Calculated properties

When Mn4Rh3AuSb4 (space group P-43m) is calculated with LDA (remark: doubtful: it includes the strain energy of another functional's geometry), the energy of mixing from MnRhSb and MnAuSb in the F-43m structure is -22.37 meV/atom.
When Mn2RhAuSb2 (space group P-4m2) is calculated with LDA (remark: doubtful: it includes the strain energy of another functional's geometry), the energy of mixing from MnRhSb and MnAuSb in the F-43m structure is -41.85 meV/atom.